Computed values

Q: What does r²SCAN give for tetragonal Pt2 Sb1 Sc5 (space group I4/mcm)?
A: The net spin moment is 0.0 μB per atom.

Q: What does r²SCAN give for a neutral Ti vacancy in TiGeO4 (space group Cmmm)?
A: The total magnetic moment difference (cell with one vacancy minus perfect cell) is 0.00 μB.

Task: estimate the r2SCAN+rVV10 result for orthorhombic Bi1 C1 Ti3 (space group Cmcm).
Answer: net spin moment 0.0 μB per atom

Q: What does r²SCAN give for SrPdGa2 (space group Cmcm)?
A: The calculated band gap E_g is 0.0 eV.

Task: estimate the r²SCAN result for a neutral titanium-site vacancy in cubic Rh1 Tc1 Ti2 (space group Fm-3m).
Answer: total magnetic moment difference (cell with one vacancy minus perfect cell) 0.00 μB

Q: What does LDA give for monoclinic hafnium tritelluride (space group P21/m)?
A: The crystal density is 8.60 g cm⁻³, the energy relative to competing phases is -15 meV/atom and the D(E_F) is 0.32 per eV per atom.

Q: What does r2SCAN+rVV10 give for tetragonal Cl4 Mn1 Tl2 (space group I4/mmm)?
A: The compression modulus is 31 GPa.

Q: What does HSE06 give for chalcopyrite silver aluminium telluride?
A: The calculated minimum vertical gap between the valence and conduction bands is 2.12 eV and the calculated fundamental gap including spin–orbit effects is 1.91 eV.
Experimentally, it has a band gap of 2.27 eV (chalcopyrite, direct) and a band gap of 2.27 eV.